F [Cmce] was studied in GW (G₀W₀@r²SCAN), where its computed E_g equals 9.46 eV.

Within HISS+SOC, the Ag-Ni-Au compound Ag₂NiAu [P4/mmm] (at 1.5 gigapascals) is found to have a computed E_g of 0.00 eV.

Within M06-HF, RbK4CuAs2 [R-3m] (on the lattice of RbK4CuSb2) is found to have a computed E_g of 4.64 eV.

La₂Y₃LuO₉ (lanthanum yttrium lutetium oxide) [P3m1] was studied in HSEsol, where its computed E_g equals 5.42 eV.

Ba₄Zr₃O₁₀ (barium zirconium oxide) [I4/mmm] was studied in mBJ, where its computed E_g equals 4.10 eV.

CoTi2Se4 [C2/m] was studied in PBEsol+SOC, where its computed E_g equals 0.00 eV.

Sc₂Cr₂CSi₂ [C2/m] (at 12 gigapascals) was studied in PBEsol, where its computed E_g equals 0.00 eV.

RbGaP [C2/m] was studied in MN12-SX, where its computed E_g equals 0.80 eV.